First-principles data

crystal  symmetry  case  theory  result
LuPaO4  R-3m  temperature: 300  r²SCAN  highest principal lattice thermal conductivity (LTC) at 300 K from an r2SCAN phonon BTE calculation 7.16 W/(m·K); isotope-pure κ_ph at T = 300 K, averaged over directions (BTE, r2SCAN) 6.95 W/(m·K); τ_4ph⁻¹/τ_tot⁻¹ for heat-carrying modes (r2SCAN-BTE, T = 300 K) 7 %; cutoff MFP giving half of the total lattice thermal conductivity at 300 K by the BTE with the r2SCAN meta-GGA 15.9 nm
NaSbSe₂  R3̄m, #166  -  r²SCAN+rVV10  theoretical E_P at the smallest direct gap 0.64 eV; theoretical optical absorption edge minus bandgap 0.52 eV